{"compound": "alpha-AlF3 (01-12), 6-fold coordinated site", "system": "ligand transfer F* + BBr3 → Br* + BFBr2, which hands Br to a top Al atom (originally bonded to 6 F), 1.92 nm² slab cell", "method": "HSE06-D3(BJ)//r2SCAN+rVV10", "remark": "r2SCAN+rVV10 missed its lab check on barriers; a more strongly bound state lies off this path", "overall barrier including desorption (largest rise from any state to a later one) [eV]": 1.00}
{"compound": "inward diffusion of B at the stepped Ru(10-15) surface", "system": "1.0 B atoms/nm², from its most stable site on the surface to that up to 2.15 Å deep", "method": "rev-vdW-DF2", "remark": "not checked against measurements; the highest saddle may be that of a move along the surface; the saddle leads to a state with a displaced host atom", "overall electronic energy barrier (w/o ZPVE) [eV]": 1.80, "ΔZPE‡ [eV]": -0.02, "attempt frequency at 300 °C [s⁻¹]": 8.8e+12}